Computed values

formula & symmetry & theory & result \\
\hline
BaMgTe$_{2}$ & I4/mcm & HSE & theoretical direct band gap 1.97 eV \\
ScBe$_{2}$ & Fd$\bar{3}$m & GGA-PBE & total magnetic moment per atom 0.00 μ_B/atom \\
Cs3Sr2H7 & I4/mmm & HSEsol & theoretical direct band gap 3.61 eV; density 3.36 g/cm^3; energy above the convex hull of competing phases 29 meV per atom \\
CrNi$_{2}$B$_{4}$ & P4$_{2}$/mmc & r²SCAN & total magnetic moment per atom 0.00 μ_B/atom \\